{"formula": "HfZrO4", "sg": "Pc", "case": "Ge on Hf's site, polar orthorhombic phase, Hf and Zr in alternate (001) planes, charge +1, spin 1/2, about C1 symmetry, nucleus: O with 1 Ge at 1.89 Å, 1 Zr at 2.39 Å and 1 Hf at 2.60 Å, with the most spin", "xc": "HSE06", "site-projected net spin of p character (PAW sphere) [electrons]": 0.583}
{"formula": "NH₃ on Co/Si-terminated CoSi(100)", "xc": "optB88-vdW//rev-vdW-DF2", "remark": "the same calculation in rev-vdW-DF2 missed its lab check", "adsorbate binding energy (negative = attractive) [eV]": -1.21}
{"formula": "substitutional N at the O site in a-InGaZnO with In:Ga:Zn = 4:1:1", "case": "at an O site originally bonded to Zn at 2.02 Å, In at 2.16 Å, In at 2.16 Å, In at 2.39 Å", "xc": "HISS", "remark": "a learned potential made the glass; not checked against measurements, and a related check on crystals missed; one site in one model", "charge-state transition level (+/−) under the CBM [eV]": 1.09, "charge-state transition level (+/−) referenced to the VBM [eV]": 2.01}
{"formula": "a free-standing (-201) film of 6 cation layers cut from β (C2/m) Ga2O3", "case": "indexed on a 12.2 × 3.0 × 5.8 Å cell, 2×1 cell, with 2 HF taken up on each face per 45 Å² cell", "xc": "one-shot HSE06 on r2SCAN+rVV10 orbitals and geometries", "remark": "not checked against measurements; sensitive to the arrangement of H; the k-mesh can miss a band edge", "electron affinity (EA) based on the bulk conduction band edge, averaged over the top and bottom surfaces [eV]": 3.81}
{"formula": "free-standing HfO₂ slab (parent phase: polar orthorhombic Pca21, orientation: (101), cation layers: 8)", "case": "polar axis c, 1×2 cell, with 1 × (F⁻ added on the positive face and O replaced by F on the negative face) per 73 Å² cell", "xc": "r2SCAN+rVV10", "remark": "not checked against measurements", "mean Bader charge of the cations in cation layer 7 from the face the polarization points toward [e]": 2.66, "mean Bader charge of the cations in cation layer 8 from the face the polarization points toward [e]": 2.61}
{"formula": "OH-terminated amorphous SiO₂ (4.1 OH nm⁻²)", "case": "reaction O-H* + Si(OH)(OtBu)3 → O-Si(OtBu)3* + H2O (Si(OH)(OtBu)3 = tris(tert-butoxy)(hydroxy)silane), 1.45 nm² cell", "xc": "r2SCAN+rVV10", "remark": "one patch of a glass that a learned potential made; the slab has a lower form", "product-state length of the newly formed Si–O bond [Å]": 1.63}
{"formula": "diamond (C)", "case": "substitutional F impurity (F_C), charge -2, spin 1/2, about Cs symmetry, nucleus: C with 4 C at 1.53 to 1.55 Å, 2.33 Å from the atom with the most spin, mean of 2 alike", "xc": "DD-PBE0 on HSE06 geometries", "isotropic ¹³C hyperfine coupling constant [MHz]": 30.6, "dipolar part of the ¹³C hyperfine interaction, (A∥ − A_iso)/2 [MHz]": 3.01, "net unpaired spin inside the atomic Voronoi polyhedron [electrons]": 0.026}
{"formula": "clean ruthenium (0001) surface", "case": "reaction Hf(NMe2)4 → C8H23HfN4* + H* (by C-H scission; Hf(NMe2)4 = tetrakis(dimethylamido)hafnium) at a full inhibitor layer of hexafluoroacetylacetone (enol) (bound by Hhfac → C5HO2F6* + ½ H2; 2.5 per nm²), less one molecule per cell,, 1.57 nm² cell", "xc": "r2SCAN+rVV10", "length of the reacting C–H bond in the transition-state structure [Å]": 1.56, "length of the reacting H–Ru bond in the transition-state structure [Å]": 2.55, "length of the reacting C–Ru bond in the transition-state structure [Å]": 3.62}
{"formula": "aluminum nitride (AlN)", "case": "complex of a Zn atom occupying an Al lattice site and a H interstitial (Zn_Al–Hᵢ), in its lowest form at each charge", "xc": "r2SCAN", "remark": "the pair may not be bound; not checked against measurements", "lowest of the three principal elastic dipole components, charge -2, Fermi level pinned to the VBM (positive = lattice dilation) [eV]": 1.7, "intermediate principal double-force moment of the defect (elastic dipole, positive = expansive), charge -2, Fermi level at the top of the valence band [eV]": 16.0, "highest elastic dipole principal value for the defect with charge -2, Fermi level at the top of the valence band (expansion positive) [eV]": 16.4}
{"formula": "adsorbate-free Mo(110)", "case": "Mo atom (in ClMoO; bonded to O and Cl, and to 3 Mo of the surface) of reacted MoOCl4 (split into ClMoO (on Mo) and 3 × Cl (on Mo)), coverage 0.89 per nm²", "xc": "RPBE ΔSCF on r2SCAN+rVV10 geometries", "remark": "its lab check passed, but had no case like this; other products may be lower; less sure for a transition metal in a compound", "Mo 3d5/2 binding energy (referenced to the Fermi level, calibrated to one measured line) [eV]": 227.49, "Mo 3d5/2 CLS relative to the substrate component [eV]": -0.41}
{"formula": "amorphous Si₃N₄, surface groups: 4.3 NH₂/nm² + 4.3 NH/nm²", "case": "tetrakis(dimethylamido)hafnium adsorbed on a full inhibitor layer of trichloro(propyl)silane (bound by Si(nPr)Cl3 + H* → SiC3H7Cl2* + HCl; 2.6 per nm²), less one molecule per cell,, 1.16 nm² cell", "xc": "rev-vdW-DF2//r2SCAN+rVV10", "remark": "not checked against measurements; a better pose may have been missed; one patch of a glass that a learned potential made; the slab has a lower form", "molecular E_ads, negative for exothermic adsorption [eV]": -0.56}
{"formula": "Ga-terminated GaAs(001) capped with HfO₂", "case": "O atom (bonded to 1 Ga at 1.77 Å and 1 Hf at 1.93 Å with an angle of 137°; 1.0 Å into the amorphous HfO2 from the interface) in a stack", "xc": "r2SCAN ΔSCF on HSE06 geometries", "remark": "atoms' shifts narrowly missed their lab check; one small model of the interface", "O 1s XPS peak shift towards higher binding energy from the average position inside the amorphous HfO₂ [eV]": -0.78}